1. monoclinic ZrO₂, Ge-for-Zr substitution, charge -2, atom: O with 3 Zr at 2.10 to 2.16 Å and 1 Ge at 2.70 Å, 2.7 Å from the defect: HSE06 ΔSCF on r2SCAN geometries (remark: such values missed their lab check) core-level O 1s binding-energy shift (relative to the same site in the perfect crystal) -0.98 eV, core-level O 1s binding-energy shift (relative to the mean over O's sites in the perfect crystal) -0.74 eV
2. bixbyite In₂O₃ [Ia-3, no. 206], N at an interstitial site, charge +1, spin 1, about C1 symmetry, nucleus: O with 1 N at 1.25 Å and 2 In at 2.19 to 2.36 Å, part of the defect, 1.25 Å from the atom with the most spin: PBEsol on HSE06 geometries isotropic ¹⁷O hyperfine coupling a -11.5 MHz, axial ¹⁷O hyperfine coupling b (A∥ = a + 2b) 26.8 MHz, quadrupole coupling eQVzz/h of ¹⁷O -6.76 MHz, net spin on the atom (in its Voronoi cell) 0.601 electrons
3. amorphous In-Ga-Zn-O (In:Ga:Zn = 2:2:1), In atom (bonded to 4 O at 2.03 to 2.08 Å), defect-free, quenched sample 6: r2SCAN with semicore states (remark: such values missed their lab check, which had only other elements; a learned potential made the glass) quadrupole coupling C_Q of ¹¹⁵In -252 MHz
4. polar Pca2₁ Hf₀.₅Zr₀.₅O₂ containing Ga on 6.25% of cation sites together with compensating O-site vacancies on 1.56% of O sites, clamped to the polar phase's (001) plane at -1% biaxial strain, in its own lowest orientation, one quasi-random Hf15Zr15Ga2O63 cell: GGA-PBEsol (remark: not checked against measurements) computed band gap (counting any defect levels) 3.62 eV